Simulation summary

According to one-shot HSE06 on r2SCAN+rVV10 orbitals and geometries, a Pca2_1 ZrO2 (111) slab in vacuum (6 cation layers) (P_s ∥ c, OH⁻-covered positive face and H⁺-covered negative face (1 each), 2 Gd on Zr and 1 V_O per 46 Å² cell, dopants in the surface cation layer under the H⁺) (remark: not checked against measurements; includes a lasting rearrangement of the host; sensitive to the arrangement of H; the k-mesh can miss a band edge; 4f levels left out) has an ionisation energy (polarization's positive face) of 7.29 eV, an ionisation energy (polarization's negative face) of 6.12 eV, an electron affinity (polarization's positive face) of 2.06 eV, an electron affinity (polarization's negative face) of 0.89 eV and a calculated band gap (counting any surface states) of 5.2 eV.
According to r2SCAN ΔSCF on r2SCAN+rVV10 geometries, a Ga atom (in C2H6Ga; bonded to 2 C, and to Br of the surface) of reacted GaMe3 (split into C2H6BrGa (with Br from the slab, with no bond to the surface) and CH3 (on Si)) on Br–Si(100)(2×1) with one Si–Br bond per dimer atom (adsorbate coverage of 0.85 per nm²) (remark: not checked against measurements; other products may be lower) has a core-level Ga 2p3/2 binding-energy shift (relative to Ga bonded to 3 C in gaseous GaMe3) of -0.15 eV, an initial-state part of the Ga 2p3/2 shift (relative to Ga bonded to 3 C in gaseous GaMe3) of 1.16 eV and a final-state (screening) part of the Ga 2p3/2 shift (relative to Ga bonded to 3 C in gaseous GaMe3) of -1.31 eV.
At the PBEsol on HSE06 geometries level, a vacancy on the oxygen sublattice neighboring a calcium-on-gallium substitution in beta-Ga2O3 (space group C2/m) (charge +3, spin 1, on the Ga site with 4 O at a mean 1.84 Å and the O site with 3 Ga at a mean 1.91 Å, about C1 symmetry, nucleus: Ga with 4 O at 1.82 to 1.86 Å, 3.38 Å from the atom with the most spin) (remark: the sign means little, as η is near 1) shows a quadrupole coupling eQVzz/h of ⁶⁹Ga of 17.4 MHz.
According to r2SCAN meta-GGA, Ga on Al's site next to interstitial Cu in α-Al2O3 (space group R-3c) (charge +1, atom: Ga with 6 O at 1.87 to 2.12 Å, part of the defect) has a Bader charge of Ga (ground state) of 1.97 e.
At the HSE06 hybrid DFT level, a native oxygen interstitial neighboring a hafnium-on-yttrium substitution in cubic Y2O3 (charge 0, spin 1/2, on the Y site with 6 O at a mean 2.28 Å, about C1 symmetry, nucleus: O with 4 Y at 2.23 to 2.32 Å, 2.82 Å from the atom with the most spin) (remark: this charge is never the stable one) shows an isotropic ¹⁷O hyperfine coupling a of -5.34 MHz, an axial ¹⁷O hyperfine coupling b (A∥ = a + 2b) of -4.45 MHz, a quadrupole coupling eQVzz/h of ¹⁷O of -0.73 MHz, a field-gradient asymmetry η of 0.59, a net spin on the atom (in its Voronoi cell) of 0.024 electrons and a net s spin on the atom (in its PAW sphere) of 0.001 electrons.
According to HSE06 hybrid DFT, Fe_Ga defect near the interface between amorphous Al2O3 and the amorphous InGaZnO4 beneath it (layer: amorphous InGaZnO4, distance from interface 2: 0.4 Å, bonded atoms: 5 O) (remark: one site in one model; includes rebonding) has a vertical level above valence band of amorphous InGaZnO4 (charge +1 to 0) of 2.60 eV, a relaxation energy after the vertical transition (charge +1 to 0) of 1.47 eV and a mass-weighted displacement ΔQ between the charge states (+1/0) of 13.3 amu^½ Å.
According to PBEsol ΔSCF on r2SCAN+rVV10 geometries, an N atom (bonded to 2 C and Hf) of intact adsorbed HfCp(NMe2)3 on bare bixbyite In2O3(111) (coverage 0.56 per nm²) (remark: not checked against measurements; at best metastable, as a reacted form is lower) has a core-level N 1s binding-energy shift (relative to N bonded to 2 C and Hf in gaseous HfCp(NMe2)3, a mean over 3 such atoms) of -0.08 eV.
At the B3LYP-D4/C-PCM level, the first transition state in the aqueous cleavage of the Zr-N bond of ZrF3-NH2 (a cluster model of the oxidised surface of a nitride of Zr) by HF2⁻ (3 further explicit waters, etchant at 1 mol/L, a path on which the metal first binds the new group; at this point: Zr-F forms and H transfer) shows a Zr-N distance (bond to the leaving group) of 2.385 Å, a magnitude of the imaginary frequency of 104 cm-1, a Zr-F distance (forming bond) of 2.853 Å and an angle between the forming bond and the bond to the leaving group of 64 degrees.